Q: What does transition-state theory on rev-vdW-DF2//r2SCAN+rVV10 give for the reaction [C6H17N2Si]* + Ru(chd)(CO)3 → [C6H17N2Si]Ru(chd)(CO)2* + CO (Ru(chd)(CO)3 = tricarbonyl(1,3-cyclohexadiene)ruthenium) at a full inhibitor layer of bis(dimethylamino)dimethylsilane (bound by SiMe2(NMe2)2 → SiC6H17N2* + ½ H2; 1.9 per nm²) on bare Ru(0001) (1.57 nm² cell, gas at 10 Pa) (remark: not checked against measurements; a spectator ligand has slipped on or left its metal; from a constrained structure, not a true saddle; the true top may be higher; with estimated vibrations)?
A: The log10 of the surface reaction rate constant relative to the adsorbed state, k in s⁻¹, T = 250 °C is -8.5.

Q: What does r2SCAN-D4//ωB97X-D3(BJ) give for dissociative electron attachment to gas-phase CCl₃Br yielding CCl₂Br⁻ + Cl (remark: not checked against measurements)?
A: The thermochemical threshold Eth(0 K) is 0.68 eV.

Task: estimate the RPBE//rev-vdW-DF2 result for the reaction Mo(N(CH3)2)4(g) + 8/3 AlH3(N(CH3)3)(g) → Mo(s) + 8/3 AlH2(N(CH3)2)(g) + 8/3 N(CH3)3(g) + HN(CH3)2(g) + 1/2 H2(g) + 1/6 N2(g) + 2/3 CH4(g) (remark: this method missed its lab check, putting depositions too far uphill).
Answer: ΔE_elec of reaction -1.64 eV, reaction Gibbs energy at 200 °C with all gaseous species at partial pressures of 1 bar -4.56 eV, reaction Gibbs energy at 300 °C with all gaseous species at partial pressures of 1 bar -5.14 eV and reaction Gibbs energy at 400 °C with all gaseous species at partial pressures of 1 bar -5.71 eV

Task: estimate the PBE0-D3(BJ)/SMD//B3LYP-D4 with no outer waters result for the aqueous conversion of [In(C3H3O4)(H2O)5]²⁺ (octahedral, singlet, ligand bound by 1 carboxyl O, protonated at carboxyl O) to [In(C3H3O4)(H2O)4]²⁺ (octahedral, singlet, ligand bound by 2 carboxyl O, protonated at carboxyl O) (balanced by liquid water; ligand, in any protonation state: malonate) (remark: not checked against measurements).
Answer: standard Gibbs free energy change at 25 °C 11.9 kJ mol⁻¹

Task: estimate the PBEsol ΔSCF on r2SCAN+rVV10 geometries result for an O atom (bonded to C, and to Zn of the surface) of intact adsorbed dicobalt hexacarbonyl tert-butylacetylene on bare a-InGaZnO₄ (at a coverage of 0.86/nm²) (remark: not checked against measurements; one small patch, and a learned potential made the glass).
Answer: core-level O 1s binding-energy shift (relative to O bonded to C in gaseous CCTBA) -0.04 eV

Task: estimate the r2SCAN ΔSCF result for the (Oᵢ + As_Si) complex in 4H-silicon carbide (space group P6₃mc) (4H polytype, charge +1, on the Si site with 4 C at 1.88 to 1.89 Å and the C site with 4 Si at 1.88 to 1.90 Å, atom: As with 4 C at 1.89 to 1.93 Å, part of the defect) (remark: such values missed their lab check).
Answer: As 3d binding energy minus that of arsenic substituting for silicon in charge state +1 -0.15 eV, initial-state term of ΔEB(As 3d) (reference: As on the Si site, defect charge +1) -0.15 eV and core-hole screening contribution to the As 3d binding-energy shift with respect to substitutional As_Si with charge +1 0.00 eV

Task: estimate the optB88-vdW//rev-vdW-DF2 result for the reaction step Ta(NH₂)F₃(ad) → Ta(HF)(NH)F₂(ad) over ε-TaN(101̄1) with nitrogen termination (remark: this method puts whole depositions too far uphill).
Answer: energy of reaction with all species adsorbed separately 1.44 eV

Q: What does ωB97M-V//PBE0-D3(BJ) in PySCF give for the gas-phase reaction Al(CH3CH(CH2)CH3)2Cl → AlH(CH3CH(CH2)CH3)Cl + CH3C(CH2)CH3 (remark: this method missed its lab check)?
A: The reaction enthalpy ΔrH at T = 298 K is 111.5 kJ mol⁻¹.

Q: What does LAK on r2SCAN geometries give for an O atom (bonded to 2 In, 1 Ga and 1 Zn at 1.93 to 2.25 Å) in In-Ga-Zn oxide (amorphous, 2:1:2 metal atomic ratio) (quenched structure 1, no defects) (remark: such values missed their lab check; a learned potential made the glass)?
A: The ¹⁷O quadrupolar coupling constant C_Q is -1.33 MHz.

Task: estimate the B2GP-PLYP-D3(BJ)//ωB97X-D3(BJ) result for dissociative electron attachment to gas-phase W(CO)₃ producing W(CO)₂⁻ and CO (remark: not checked against measurements).
Answer: thermochemical threshold Eth(0 K) 1.40 eV

Task: estimate the r2SCAN+rVV10 result for the etch step (*N)SiF3 + HCl(g) → *NH + SiClF3(g) (HCl breaking the last Si-N back bond; once the site has reacted with 2 HF) on amorphous Si3N4 with 4.3 F and 4.3 NH per nm² (at the Si that starts bonded to F at 1.57, F at 1.57, F at 1.58 and N at 1.68 Å, whose 1.68 Å bond breaks, 1.16 nm² cell) (remark: not checked against measurements; its edge-sharing tetrahedra may be unusually reactive; one patch of a glass that a learned potential made; one site of one small amorphous model; the reference surface relaxed to a lower form; the surface is metastable, as it has a lower form).
Answer: reaction energy from separated reactants to separated products 0.14 eV, energy change on forming the adsorbed products from the separated reactants -0.22 eV and desorption energy E_des of the volatile product 0.36 eV

Q: What does ωB97M-V//PBE0-D3(BJ) give for the gas-phase reaction MgCpF → MgCp + F (remark: not checked against measurements)?
A: The enthalpy of bond dissociation at 298 K is 594.7 kJ mol⁻¹, the Gibbs energy change on reaction at 298 K and 1 bar is 556 kJ mol⁻¹, the Gibbs energy change on reaction at 500 K and 1 bar is 529 kJ mol⁻¹ and the Gibbs energy change on reaction at 700 K and 1 bar is 502 kJ mol⁻¹.

Q: What does ωB97M-V//r2SCAN+rVV10 give for AlMe3 adsorbed on bare InAs(110) (coverage 0.64 per nm², intact) (remark: the same calculation in r2SCAN+rVV10 missed its lab check)?
A: The ΔE_ads relative to ½ Al2(CH3)6(g) is -0.73 eV.

Q: What does PBE0-D3(BJ) on r2SCAN+rVV10 geometries give for one Kr atom in hydrogenated amorphous silicon carbon nitride (SiCN:H) with 39 at.% H (model composition Si₃₆N₂₂C₂₈H₅₄) (at the diffusion bottleneck of one supercell, ring containing 13 Si, 10 C and 3 N, centred 1.66 Å from the nearest atom of the undistorted network, closest approach Kr···H 2.51 Å) (remark: not checked against measurements; the glass is a bond-switching model)?
A: The permeation energy barrier ΔE_perm (top of the easiest pathway through the glass, with the free gas as zero) is 0.84 eV and the diffusion energy barrier ΔE_diff (top of the easiest pathway through the glass, with the lowest-energy site as zero) is 1.11 eV.

Q: What does HSE06 on r2SCAN geometries give for an O atom (bonded to 1 In, 1 Ga and 2 Zn; 2.78 Å from the defect) at an O vacancy holding one H (charge -1; as H on metal; the missing O was bonded to 3 Ga; nearest metals Ga at 1.4 Å, Zn at 2.0 Å, Ga at 2.3 Å, Zn at 3.0 Å and Ga at 3.2 Å) in In-Ga-Zn oxide (amorphous, 1:2:1 metal atomic ratio) (remark: such values missed their lab check; a learned potential made the glass; metals trap two of the electrons, and in HSE06 such forms are almost never as stable as charge +1)?
A: The ¹⁷O quadrupolar coupling constant C_Q is -3.29 MHz.

Task: estimate the scalar-relativistic CCSD(T) result for an isolated pair of neutral Ni and Ag atoms (lowest electronic state found, relative to the separate atoms) (remark: not checked against measurements; less sure, as one determinant describes the pair poorly).
Answer: interatomic potential at 1.3 Å 35.40 eV

Task: estimate the RPBE + defect scattering theory result for off-center Cl on the Si site in calcium monosilicide (space group Cmcm) (remark: not checked against measurements).
Answer: isotropic average of the dilute-limit defect resistivity per at.% 41.4 μΩ cm per at.%

Q: What does r2SCAN-D4//ωB97X-D3(BJ) give for the electron-induced heterolytic cleavage GeCl(OH) → Ge(OH)⁺ + Cl⁻ in the gas phase (remark: not checked against measurements)?
A: The thermochemical threshold Eth(0 K) is 7.73 eV.

Task: estimate the rev-vdW-DF2 result for the elementary step N(CH₃)₃* → CH₃N(CH₂)CH₃* + H* at the Al/Co-terminated (110) surface of CoAl.
Answer: C-H bond length in the transition state (breaking bond) 1.44 Å, magnitude of the imaginary frequency at the transition state in the rigid-slab approximation 915 1/cm, net Bader charge of the adsorbate at the transition state -0.36 e and ΔZPE‡ (forward) -0.16 eV

Q: What does PBE0-D3(BJ)//ωB97X-D3(BJ) give for the dissociative attachment process e + CH₂F → F⁻ + CH₂ in the gas phase (remark: not checked against measurements)?
A: The thermochemical threshold Eth(0 K) is 1.90 eV.

Task: estimate the r2SCAN+rVV10 result for an unsupported 6-cation-layer (100) slab cleaved from ferroelectric o-ZrO₂ (Pca21) (polar axis along c, 1 NH₃ adsorbed on each surface per 26 Å² cell) (remark: not checked against measurements).
Answer: relative change in interlayer spacing from the bulk value for cation layers 1 and 2 (layer 1 at the surface, mean of the two faces) 0.1 %, relative change in interlayer spacing from the bulk value for cation layers 2 and 3 (layer 1 at the surface, mean of the two faces) 0.4 % and relative change in interlayer spacing from the bulk value for cation layers 3 and 4 (layer 1 at the surface, mean of the two faces) 0.3 %

Task: estimate the r2SCAN+rVV10 result for P42/nmc-phase Hf₀.₅Zr₀.₅O₂ whose cation sites are 6.25% Yb and whose O sites are 1.56% vacant, the vacancies compensating the dopant (σ = 0, single SQS configuration, Hf₁₅Zr₁₅Yb₂O₆₃) (remark: this method missed its lab check).
Answer: relative energy with respect to the ferroelectric Pca2_1 phase 21.3 meV per formula unit

Q: What does r2SCAN with spin–orbit coupling + Boltzmann transport with a constant mean free path give for MoPt₂Si₃ (space group Pmc2₁) (DFT-r2SCAN optimised structure, a0 < c0 < b0) (remark: the same calculation in r2SCAN missed its lab check; so anisotropic that a polycrystal's value can lie far from the mean)?
A: The apparent carrier concentration from the magnitude of the mean Hall coefficient at 295 K is 7.81 ×10²² cm⁻³ and the μH(295 K) per nm of mean free path is 0.314 cm2/V·s.

Task: estimate the r2SCAN-D4//ωB97X-D3(BJ) result for the reaction RuF₅(g) + Si₂H₆(g) → Ru(SiH₃)F₄(g) + SiH₃F(g) (remark: not checked against measurements; spin-contaminated; a species has a lower, rearranged form; a species is a high-lying doublet, not what would really form).
Answer: enthalpy change of the reaction at 298 K -193.2 kJ mol⁻¹